Simulation summary

| Formula | Symmetry | Method | Remark | Calculated minimum direct energy gap [eV] | Calculated Eg (with SOC) [eV] |
|---|---|---|---|---|---|
| tetragonal Ba3Ho2O5Cl2 | No. 139 | HSE06 hybrid DFT | 4f levels left out | 5.16 | 5.04 |